| Formula | Symmetry | Theory | Equilibrium morphology flatness | Surface area fraction of the dominant form on the equilibrium crystal shape [%] | Weighted surface energy γ̄ (Wulff shape) [J/m2] |
|---|---|---|---|---|---|
| LiGaS2 | Pna21 | r2SCAN+rVV10 | 1.14 | 25 | 0.71 |